{"compound": "La3As2", "space_group": "R-3m", "method": "r²SCAN+rVV10", "principal component of the electric field gradient at the arsenic site [×10²¹ V/m²]": 0.94, "asymmetry parameter of the electric field gradient at As": 0.00, "magnitude of CQ(As) [MHz]": 7.08, "highest zero-field quadrupole resonance frequency of the As nuclei [MHz]": 3.54}
{"compound": "Ba₈PtAu₂Zn", "space_group": "P2/m, No. 10", "method": "r2SCAN", "principal component of the electric field gradient at the zinc site [×10²¹ V/m²]": 1.74}